Simulation summary

Crystal  Symmetry  Theory  Valence-band separation E_v1 − E_v2 [eV]
RbLiTlCl3  P21/m  r2SCAN+rVV10  0.22
BaGeSi  P213  r2SCAN  0.43